Computed values

| Formula | Space group | Case | Theory | Remark | Result |
|---|---|---|---|---|---|
| bare Co(0001) | - | Cl atom (bonded to 3 Co of the surface; one of 3 alike) of the adsorbed product of the step MoCl3* → MoCl2* + Cl* (earlier: MoCl5 dissociates at its bond to Cl, then the fragment gives Cl to the face), coverage 1.19 per nm² | PBEsol ΔSCF on r2SCAN+rVV10 geometries | not checked against measurements; the product may have lower forms | BE(Cl 2p3/2) + Φ(adsorbate-free surface) − BE(Cl 2p3/2, Cl bonded to H in HCl gas) -3.65 eV |
| hydroxylated monoclinic HfO2(001) surface (7.6 bridging OH/nm²) | - | surface O atom (bonded to 2 Hf, and to Ta of the adsorbate; 0.6 Å below the adsorbate-free surface's top heavy atom; one of 2 alike) beside the adsorbed product of the step O-H* + Ta(NtBu)(NEt2)3 → O-Ta(NtBu)(NEt2)2* + HNEt2, adsorption density 0.95 nm⁻² | r2SCAN ΔSCF on r2SCAN+rVV10 geometries | its lab check passed, but had no case like this; the product may have lower forms | O 1s core-level binding energy (CLBE, from the surface's pre-adsorption vacuum level, aligned to one measured peak) 534.88 eV; XPS chemical shift of O 1s from the substrate component -0.42 eV; O 1s CLS in the initial-state approximation, relative to the substrate peak -0.39 eV; final-state (screening) contribution to the O 1s binding energy shift from the substrate line -0.03 eV |
| tetragonal STO | I4/mcm, tetragonal | Pd substituting for Ti, charge -1, spin 1/2, about C1 symmetry, nucleus: O with 1 Ti at 1.93 Å, 1 Pd at 2.00 Å and 4 Sr at 2.65 to 2.83 Å, 2.0 Å from the atom with the most spin | DD-PBE0 on HSE06 geometries | some of the distortion may be the host's own | isotropic ¹⁷O HFCC -19.4 MHz; ¹⁷O anisotropic hfi parameter (A∥ − a)/2 -3.90 MHz; ¹⁷O NQCC -5.81 MHz; Voronoi spin population of the atom 0.020 electrons |
| (100) germanium with a 2×1 dimer reconstruction and every dimer atom singly Br-terminated | - | etch step (*Ge)2(*GeBr)GeBr + HF(g) → (*Ge)2(*GeBr)GeF + HBr(g) (HF replacing Br), cell area 1.28 nm² | RPBE//r2SCAN+rVV10 | not checked against measurements | E_ads of the reactant (negative if bound) 0.29 eV; net energy change from isolated reactants to isolated products 0.27 eV; adsorbed product complex energy with respect to the isolated reactants 0.21 eV; desorption energy of the gas-phase product 0.06 eV |
| aluminum antimonide | F-43m, cubic | shear plane (111), shear direction [1-10], remaining stresses zero | r2SCAN | - | deformation energy (1.4% strain in shear) 0.5 meV per atom; deformation energy (3.5% strain in shear) 3.0 meV per atom; deformation energy (7% strain in shear) 12.0 meV per atom; deformation energy (10.5% strain in shear) 26.6 meV per atom; deformation energy (14% strain in shear) 46.6 meV per atom; deformation energy (17.5% strain in shear) 71.4 meV per atom |
| In-Ga-Zn oxide (amorphous, 1:3:2 metal atomic ratio) | - | O atom (bonded to 2 Ga and 1 Zn; 2.61 Å from the defect) at interstitial H (charge -1; as a hydroxyl; nearest metals Ga at 2.3 Å, Zn at 2.4 Å, Zn at 2.7 Å, In at 2.8 Å and Ga at 2.8 Å) | HSE06 on r2SCAN geometries | such values missed their lab check; a learned potential made the glass; metals trap two of the electrons, and in HSE06 such forms are almost never as stable as charge +1; includes a lasting rearrangement of the glass | ¹⁷O C_Q 4.55 MHz |
| (50-53) twin grain boundary in WC-structure TaN | - | - | RPBE | not checked against measurements; a lower structure may exist; the cut leaves faces that lie above the crystal's plain ones | ideal work of separation 3.21 J m⁻² |
| aqueous etching reaction in which HF acts with H3PO4 to split the Si–N bond of Si(NHSiH3)2(NH2)-NH2 (a model cluster for Si3N4) | - | 3 more waters included explicitly, 1 mol dm⁻³ etchant with its components already associated, proceeds associatively | LC-ωPBE-D3(BJ)/SMD//B3LYP-D4 | this method missed its lab check | complexation free energy at 25 °C (reactant complex minus separated reactants) -13.8 kJ mol⁻¹; first transition-state free energy referenced to the reactants at infinite separation (silicon–fluorine bond formation, 25 °C) 1.8 kJ mol⁻¹; G(adduct intermediate) − G(separated reactants) at 25 °C -80.7 kJ mol⁻¹; G(TS2) − G(separated reactants) for the Si–N bond-breaking step at 25 °C -35.8 kJ mol⁻¹; Gibbs free energy of the product complex relative to the separated reactants at 25 °C -86.8 kJ mol⁻¹ |
| wurtzite AlN | P63mc | Zr on Al's site next to a vacancy of Al, charge 0, spin 1, about Cs symmetry, nucleus: Al with 4 N at 1.87 to 1.89 Å, 1.87 Å from the atom with the most spin, mean of 2 alike, the higher in isotropic coupling's size of 2 such | PBEsol on HSE06 geometries | the isotropic part lacks core polarization | isotropic component of the aluminum-27 hyperfine interaction -12.6 MHz; ²⁷Al anisotropic hyperfine constant b (A∥ = a + 2b) 0.48 MHz |
| bare Al(111) surface | - | band of the Al-O stretch of O bonded to Al and Mo (mixed with the antisymmetric Al-O stretch of O bonded to three Al; one mode per cell) at the reacting site after the step MoO2Cl2 → MoOCl2* + O*, 1.1 nm² surface cell | r2SCAN+rVV10 | not checked against measurements; the product may have lower forms | out-of-plane IR intensity per cell 0.0 km/mol |
| 4H-silicon carbide | P63mc, hexagonal | P substituting for C paired with a C-site vacancy, hk configuration on the C sublattice, M = 1 μB (q = +2) and 0 μB (q = +1), metastable geometry in the +2 charge state | r2SCAN | from an extrapolated curve; such barriers missed their lab check, and real ones can be far lower | ΔE_b for electron capture, q = +2 (classical, from potential energy curves along the configuration coordinate) 1.65 eV |
| In-Ga-Zn oxide (amorphous, 5:1:6 metal atomic ratio) | - | O atom (bonded to 3 In and 1 Zn; 3.68 Å from the defect) at an O vacancy (charge 0; the missing O was bonded to 3 In; nearest metals In at 1.5 Å, In at 2.2 Å, In at 2.6 Å, In at 3.5 Å and Zn at 3.5 Å) | r2SCAN | not checked against measurements; a learned potential made the glass; includes a lasting rearrangement of the glass; with the core hole its sign may differ | initial-state O 1s core-level binding energy shift relative to the O average in the defect-free film -0.27 eV; initial-state chemical shift of the O 1s XPS binding energy from the same atom's defect-free value 0.04 eV |
| Rh(cyclo[C(CHCH3)CHCHCHCH])(cod) adsorbed on Rh(211) | - | cod: 1,5-cyclooctadiene | rev-vdW-DF2 | a bond is so stretched that an adsorbate may be little more than its pieces; an adsorbate's ring lies on the surface, and has nearly left its metal; some starts fell apart, so it may be short-lived | q_ads (Bader) -0.37 e; Δφ on adsorption at 1.78 nm² per adsorbate -1.06 eV; highest harmonic wavenumber of the adsorbate 3107 cm^-1 |
| non-crystalline LaAlO3 | - | one Ne atom | transition-state theory on r2SCAN on r2SCAN+rVV10 geometries | not checked against measurements; a learned potential made the glass; uncertain by an order of magnitude or more; a real film may be far more permeable; in some cells the top is approximate, as no saddle converged | log10 of the permeability coefficient in mol/(m·s·Pa) at infinite dilution and 25 °C, median over 5 simulation cells -47.4; log10 of the permeability coefficient in mol/(m·s·Pa) at infinite dilution and 200 °C, median over 5 simulation cells -35.1; log10 of the permeability coefficient in mol/(m·s·Pa) at infinite dilution and 400 °C, median over 5 simulation cells -28.8 |
| indium gallium oxide (amorphous, 1 In per 1 Ga) | - | O atom (bonded to 1 In and 2 Ga; 3.71 Å from the defect) at interstitial H (charge +1; as a hydroxyl; nearest metals Ga at 2.3 Å, Ga at 2.4 Å, Ga at 2.7 Å, Ga at 2.8 Å and In at 2.9 Å) | LAK on r2SCAN geometries | such values missed their lab check; a learned potential made the glass | ¹⁷O C_Q 5.49 MHz |
| In-Ga-Zn oxide (amorphous, 1:1:2 metal atomic ratio) | - | Zn atom (bonded to 4 O; 3.95 Å from the defect) at an O vacancy holding one H (charge +1; as H on metal; the missing O was bonded to 1 In, 1 Ga and 2 Zn; nearest metals Ga at 1.8 Å, Zn at 2.2 Å, In at 2.5 Å, Zn at 2.9 Å and Ga at 3.2 Å) | LAK on r2SCAN geometries | such values missed their lab check; a learned potential made the glass | electric quadrupole interaction constant C_Q(⁶⁷Zn) 27.6 MHz |